According to r2SCAN+rVV10 + transition-state theory with a kT/h prefactor, a Si dangling bond (backed by three O) near the interface of SiO2 on Si0.75Ge0.25(110) strained to Si (4.3 Å into the amorphous SiO2 from interface 2, total charge 0, reaction: Si• + H2O → Si-OH + H) (remark: one path at one site in one model; an end point may not be fully relaxed; not checked against measurements) has a decadic logarithm of the ZPVE-corrected rate constant of the reverse reaction in s⁻¹ at 125 °C of 0.1 and a decadic logarithm of the ZPVE-corrected rate constant of the reverse reaction in s⁻¹ at 400 °C of 5.6.
According to RPBE//r2SCAN+rVV10, the reaction H2(g) + Cl* → H* + HCl(g) (exchange with a surface group; the two bonds swap partners) at a surface Si atom on Cl-covered Si(001)-2×1, strained by +1.5% in its plane (2.44 nm² cell) (remark: not checked against measurements) has a ΔE_ads before reaction (negative if bound) of 0.01 eV, a net reaction energy including product desorption, from separated reactants to separated products of 0.52 eV, a pre-desorption reaction energy, from separated reactants to adsorbed products of 0.56 eV and a desorption energy of the volatile product of -0.05 eV.
According to r2SCAN+rVV10, an O dangling bond (backed by three Hf) near the interface of amorphous HfO₂ on monolayer WS₂ (1.5 Å deep in a-HfO₂, measured from interface 2) (remark: one site in one model; shallow levels aren't counted) has a stable charge state q for all Fermi levels in the gap of the WS₂ monolayer of -1 e.
According to ωB97X-D3(BJ), gaseous Si(OH)(OSiH3)2(OCH2CH3) has a total dipole moment of 1.54 D.
According to HSE06-D3//r2SCAN+rVV10, CO adsorbed on fluorinated bixbyite In2O3(111), with 3.4 bridging F per nm² (coverage 0.56 per nm², intact) (remark: not checked against measurements; a bond of the surface opens) has an electronic adsorption energy ΔE_ads, exothermic negative of -0.48 eV.
According to RPBE + a wind-force scattering model, the hop of a host Si atom into an adjacent Si vacancy in RhSi [Pnma] (jump vector (-0.37, -0.5, 0.11) in fractional coordinates, jump length 2.66 Å) (remark: the same calculation in r2SCAN missed its lab check; may be far off, as the crystal has few carriers; its sign is often wrong in transition metals) has an electromigration wind-force coefficient K, Z*_wind × ρ, with j parallel to the jump vector (negative = force in the direction of electron flow) of -237 μΩ·cm.
According to r2SCAN+rVV10//rev-vdW-DF2, the reaction cyclo[CH(SiI3)CHCHCHCH]* → (Cp)* + SiI3* on Ru/Si-terminated CsCl-type RuSi(110) (remark: the same calculation in rev-vdW-DF2 missed its lab check) has a barrier height from the adsorbed reactant to the transition state of 0.90 eV and an ETS − E(gas-phase reactant) of -0.81 eV.
According to scalar-relativistic r2SCAN, an isolated system of one neutral iron atom and one neutral rhenium atom (lowest electronic state found, interaction energy divided by the bare nuclear Coulomb repulsion) (remark: not checked against measurements) has a ratio of the interatomic potential to the unscreened nuclear Coulomb repulsion at 0.7 Å of 0.0174, a ratio of the interatomic potential to the unscreened nuclear Coulomb repulsion at 0.8 Å of 0.0110 and a ratio of the interatomic potential to the unscreened nuclear Coulomb repulsion at 0.9 Å of 0.00707.